First-principles data

According to HSE06, a neutral O interstitial defect in BaCaLa2Rh (P4/mmm) (30-atom cell) has a near-Fermi-level density of states (DOS, window half-width ≈ 0.4 eV) of 0.744 states/eV per atom. At the TPSS level, CaAg6Ga4 (P-6m2) shows a near-Fermi-level density of states (DOS, window half-width ≈ 0.4 eV) of 0.349 states/eV per atom. According to HSE06, Pb replacing Sn in La2Pt3Al4Sn (P-4m2) (1 in 4) has a near-Fermi-level density of states (DOS, window half-width ≈ 0.4 eV) of 0.479 states/eV per atom. According to WC, neutral Ni on the Te site in Ni5InTe (P4/mmm) (28-atom cell) has a near-Fermi-level density of states (DOS, window half-width ≈ 0.4 eV) of 1.102 states/eV per atom, a spin polarization near the Fermi level of -7.95 %, a net spin magnetic moment per cell of 0.815 Bohr magnetons and a maximum atom-resolved spin moment of 0.365 Bohr magnetons. At the optB88-vdW level, Nb replacing Zr (13-fold site) in Zr6ZnN (P-1) (1 in 18) shows a near-Fermi-level density of states (DOS, window half-width ≈ 0.4 eV) of 0.874 states/eV per atom. At the r2SCAN level, a neutral O interstitial defect in CaMg14Zr (P4/mmm) (32-atom cell) shows a near-Fermi-level density of states (DOS, window half-width ≈ 0.4 eV) of 0.520 states/eV per atom. At the LDA level, Pt replacing Ru in LaYRu4 (F-43m) (1 in 16) shows a near-Fermi-level density of states (DOS, window half-width ≈ 0.4 eV) of 1.272 states/eV per atom. At the HSE06 level, a neutral vacancy on the Fe sublattice in a sheet of FePd2O6 (36-atom cell) shows a near-Fermi-level density of states (DOS, window half-width ≈ 0.4 eV) of 0.071 states/eV per atom, a spin polarization near the Fermi level of 32.68 %, a net spin magnetic moment per cell of 10 Bohr magnetons and a maximum atom-resolved spin moment of 2.993 Bohr magnetons. According to TM, Ta3WN4 (C2) has a near-Fermi-level density of states (DOS, window half-width ≈ 0.4 eV) of 0.339 states/eV per atom. According to vdW-DF2, Ba2Ca7 (P-31m) has a near-Fermi-level density of states (DOS, window half-width ≈ 0.4 eV) of 1.427 states/eV per atom. At the r2SCAN level, Au replacing Zr (6-fold site) in Zr3AlC2 MAX phase (1 in 24) shows a near-Fermi-level density of states (DOS, window half-width ≈ 0.4 eV) of 0.335 states/eV per atom. According to PBEsol, neutral Pb on the Fe site in LiFePb2O6 (R3) (40-atom cell) has a near-Fermi-level density of states (DOS, window half-width ≈ 0.4 eV) of 0.253 states/eV per atom, a spin polarization near the Fermi level of -51.30 %, a net spin magnetic moment per cell of 3.507 Bohr magnetons and a maximum atom-resolved spin moment of 1.262 Bohr magnetons. At the r2SCAN level, N replacing O (site 2 of 3) in Sr2Cu3O5 (Cmmm) (1 in 20) shows a near-Fermi-level density of states (DOS, window half-width ≈ 0.4 eV) of 0.300 states/eV per atom. At the PBEsol level, Hg replacing Ga (5-fold site) in La2Pt4Ga3Si (C222) (1 in 9) shows a near-Fermi-level density of states (DOS, window half-width ≈ 0.4 eV) of 0.504 states/eV per atom. According to HISS, a neutral Pd interstitial in SrPd2Bi (R-3m) (32-atom cell) has a near-Fermi-level density of states (DOS, window half-width ≈ 0.4 eV) of 0.323 states/eV per atom. At the PBEsol level, VFe4Al3 (P4/mmm) shows a near-Fermi-level density of states (DOS, window half-width ≈ 0.4 eV) of 0.823 states/eV per atom and a maximum atom-resolved spin moment of 0.729 Bohr magnetons.